When a surface O atom (bonded to H and Si, and to Hf of the adsorbate; 0.2 Å below the adsorbate-free surface's top heavy atom) beside the adsorbed product of the step Al-O-H* + HfCl4 → Al-O-HfCl3* + HCl (earlier: AlMe3 monomer binds at O-H and loses Me as CH4, then H2O replaces the grafted group's Me with OH, releasing CH4 (twice)) on α-cristobalite SiO2(101) with 4.9 single silanols per nm² (coverage 0.61 per nm²) is calculated with HSE06 ΔSCF on r2SCAN+rVV10 geometries (remark: its lab check passed, but had no case like this; the product may have lower forms), the O 1s binding energy (referenced to the vacuum level of the adsorbate-free surface, calibrated to one measured line) is 539.62 eV and the E_B(O 1s) − E_B(substrate O 1s) is 1.67 eV.

When a surface O atom (bonded to 2 Hf, and to Ti of the adsorbate; 0.6 Å below the adsorbate-free surface's top heavy atom) beside intact adsorbed TiCl4 on OH-terminated m-HfO2(-111) (terminal OH: 2.3 nm⁻², bridging OH: 2.3 nm⁻²) (areal coverage of 0.76 per square nanometer) is calculated with HSE06 ΔSCF on r2SCAN+rVV10 geometries (remark: its lab check passed, but had no case like this; a bond of the surface opens), the O 1s binding energy (referenced to the vacuum level of the adsorbate-free surface, calibrated to one measured line) is 536.11 eV and the E_B(O 1s) − E_B(substrate O 1s) is 0.92 eV.

We ran r2SCAN ΔSCF on r2SCAN+rVV10 geometries on a surface O atom (bonded to H and 2 Al, and to In of the adsorbate; donating 2 H bonds to O; 0.1 Å above the adsorbate-free surface's top heavy atom) beside the adsorbed product of the step O-H* + InMe3 → O-InMe2* + CH4 on hydroxylated α-Al2O3(0001) slab carrying 15.3 bridging OH groups per square nanometer of surface (areal coverage of 0.73 per square nanometer) (remark: its lab check passed, but had no case like this; the product may have lower forms) and found that its O 1s binding energy (referenced to the vacuum level of the adsorbate-free surface, calibrated to one measured line) is 536.04 eV, its E_B(O 1s) − E_B(substrate O 1s) is 1.80 eV, its initial-state term of ΔE_B(O 1s) relative to the substrate line is 1.41 eV and its final-state component of the O 1s CLS (referenced to the substrate line) is 0.39 eV.